Computed values

CrMnSe4, Vac_Mn^{0} center in a sheet, 36-atom cell / PBEsol / mean density of states in a window of roughly ±0.4 eV centred on E_F 0.513 states/eV per atom / spin polarization near E_F 47.86 % / total spin moment m_s of the cell 24.74 μ_B / maximum local spin moment 2.858 μ_B
beta-GaS, Ru_S center, 1 in 16 / HSE06 (remark: doubtful: the run may have ended in a false, metastable or unconverged electronic or spin state) / computed largest energy gap near the Fermi level 0.433 eV / computed energy gap between occupied and unoccupied states 0.000 eV; vs expt.: undoped GaS (P63/mmc): band gap = 2.5 eV
YCo2P2 (P4/nmm, #129) / SevenNet-0 (machine-learned potential) / compression modulus 162 GPa
ZrTi2WN2 (Amm2, #38) / PET-OMAD-S (machine-learned potential) / Voigt–Reuss–Hill shear modulus 124.8 GPa / VRH-averaged elastic modulus E 315.4 GPa / ν (Hill average) 0.263 / aggregate compressional wave velocity V_P 6.720 km/s / polycrystalline transverse sound velocity 3.809 km/s / θ_D from the mean sound velocity 538.7 K
Ti2B (C2/m, #12) / HISS / atomic volume 12.7 Å^3/atom
LaRuAsO (P4/nmm) / HSE06 / computed energy band gap 0.00 eV
Zr2Al3(100) slab (Fdd2, #43), 11.9 Å film / N12 / E_vac − E_F 3.61 eV
TiNbWAl(110) slab (F-43m, #216), 4.5 Å film / HSE06 / E_vac − E_F 4.14 eV
KNbO3 (P4mm), F substituting for O (next to 2 Nb), 1 in 24 / HSE06 / computed largest energy gap near the Fermi level 2.796 eV / computed energy gap between occupied and unoccupied states 0.000 eV
Nb2MoNi(110) slab (P4/mmm, #123), 6.8 Å film / HSE06 / mean density of states in a window of roughly ±0.2 eV centred on E_F 0.707 states/eV per atom
SrRhGeSi2 (I4mm, #107), Vac_Rh^{0} center, 25-atom cell, from the pure elements / PET-MAD-S 1.6 (machine-learned potential) / E_f 3.10 eV
Sr3Ca3As4P2 (P-62m, #189), Vac_P^{0} center, 36-atom cell, from the pure elements / HSE06 / E_f 2.12 eV
WRhPt14 (P4/mmm), neutral Pt vacancy (site 2 of 5), 32-atom cell / PBEsol+DMFT / largest lasting magnetic moment of any d shell in the paramagnetic regime 0.257 μ_B / largest instantaneous d-shell magnetic moment 1.294 μ_B
Ta3Pd2 (I4/mmm, #139) / rSCAN / mean density of states in a window of roughly ±0.4 eV centred on E_F 0.690 states/eV per atom
Fe9Ge(010) slab (C2/m, #12), 4.0 Å film / HSE12s / mean density of states in a window of roughly ±0.2 eV centred on E_F 0.258 states/eV per atom / spin polarization near E_F 5.25 % / maximum local spin moment 3.397 μ_B
palmierite-type Ba3Nb2O8 (R-3m), Hf substituting for Nb, 1 in 4 / DD-RSH-CAM / computed largest energy gap near the Fermi level 4.469 eV / total spin moment m_s of the cell 1 μ_B / maximum local spin moment 0.386 μ_B
Mo3C2Si (P63/mmc, #194), Re_Mo center (6-fold site), 1 in 24 / PBEsol / mean density of states in a window of roughly ±0.4 eV centred on E_F 0.681 states/eV per atom
LaAuAs (P3m1), neutral As-on-Au antisite, 27-atom cell / r2SCAN+SOC (remark: doubtful: a reported test of magnetic order or of stability may not show what is said of it) / mean density of states in a window of roughly ±0.4 eV centred on E_F 0.369 states/eV per atom
MgCd2HgTe4(11-20) slab (R3m, #160), 9.2 Å film / HSE06 / surface formation energy 0.23 J/m²
Rh5AgIn4 (P4/mmm) / PBEsol / lowest q = 0 optical phonon frequency ν_opt (minus sign if imaginary) 57.77 1/cm
SbSeO (C2), sheet, 1 layer / rVV10 / EA 3.79 eV
RbScHgBr6 (P312, #149) / HSE06 / conduction-band effective mass 0.70 m₀
LaSc2Al3, (110) film, about 12 Å thick (on the ordered crystal's own axes) / PBEsol / mean density of states in a window of roughly ±0.2 eV centred on E_F 0.634 states/eV per atom
Ir3B2 (Fdd2, #43) / r2SCAN+SOC / mean density of states in a window of roughly ±0.2 eV centred on E_F 0.535 states/eV per atom